crystal, space group, case, functional, remark, result
monoclinic HfO2, -, "Co interstitial (Co_i), total magnetic moment 1 μB for q = +2 and 2 μB for q = +1", HISS, "a lower electronic state was found; such barriers missed their lab check, and real ones can be far lower", "classical activation energy for electron capture at charge +2, from the CC diagram 0.43 eV; Marcus activation energy for electron capture by the defect in charge state +2 0.39 eV"
4H-SiC, P63mc, "complex formed by a P atom occupying a Si lattice site and a H interstitial (P_Si–H_i), Si(h) site, total magnetization 1 μ_B (q = +1) and 0 μ_B (q = 0), metastable structure at q = 0", HISS, "one charge is never the lowest (negative U); from an extrapolated curve; such barriers missed their lab check, and real ones can be far lower", "classical activation energy for electron capture at charge +1, from the CC diagram 1.31 eV"
quartz (SiO2), P3221, "Sc atom occupying a Si lattice site (Sc_Si), total spin moment of 2 μB in the +1 charge state and 1 μB in the 0 charge state, with a metastable structure in the +1 charge state", DD-r2SCAN, "the same atoms are lower as another defect; from an extrapolated curve; such barriers missed their lab check, and real ones can be far lower", classical hole capture barrier at charge 0 from the configuration coordinate diagram 0.07 eV
beta-Si3N4, P63/m, "P atom occupying a N lattice site (P_N), N site with 3 Si ligands, mean bond length 1.74 Å, net spin moment 1 μB when the charge is -1 and 0 μB when it is -2, metastable geometry at charge -2", HSE, "one charge is never the lowest (negative U); such barriers missed their lab check, and real ones can be far lower", "classical activation energy for electron capture at charge -1, from the CC diagram 0.17 eV; Marcus activation energy for electron capture by the defect in charge state -1 0.15 eV; non-radiative hole-capture barrier by Marcus theory, starting from charge state -2 1.80 eV"